Simulation summary

[PBEsol] Ag2La2O5 [C2/m, no. 12]: lowest optical phonon at the zone centre (negative if imaginary) = 68.71 cm⁻¹
[PBEsol] Ir2Co3 [I4/mmm]: lowest optical phonon at the zone centre (negative if imaginary) = 122.4 cm⁻¹
[PBEsol] V2ZrB2 [I4/mmm, no. 139]: lowest optical phonon at the zone centre (negative if imaginary) = 216.1 cm⁻¹
[PBEsol] TaNbPd [P4/nmm]: lowest optical phonon at the zone centre (negative if imaginary) = 78.49 cm⁻¹
[rVV10] MgBi2Te4 [R-3m]: lowest optical phonon at the zone centre (negative if imaginary) = 28.44 cm⁻¹
[PBEsol] ZnCoIr2 [I-4m2, no. 119]: lowest optical phonon at the zone centre (negative if imaginary) = 143.9 cm⁻¹
[MACE-MPA-0 (machine-learned potential)] GaNi2Ca [P63/mmc, no. 194]: lowest optical phonon at the zone centre (negative if imaginary) = 50.45 cm⁻¹
[PET-OMat-S (machine-learned potential)] AgW6 [C2/m, no. 12]: lowest optical phonon at the zone centre (negative if imaginary) = 117.4 cm⁻¹